Simulation summary

formula; space group; system; functional; remark; specific surface energy [J/m²]
(100)-oriented tetragonal PtIn5 surface; I4/mcm; 7.0 Å slab; HSE; doubtful: it includes the strain energy of another functional's geometry; 0.56